DFT results

Within r2SCAN+rVV10, a surface Rh atom (bonded to 9 Rh, and to Zr of the adsorbate; 0.1 Å below the adsorbate-free surface's top heavy atom) beside intact adsorbed ZrCl4 on Rh(111) (clean surface) (surface concentration Γ = 1.01 nm⁻²) is found to have a shortest Rh–Rh bond length of 2.61 Å, a max. Rh-Rh bond distance of 2.77 Å and a surface–adsorbate Rh–Zr bond length of 2.35 Å.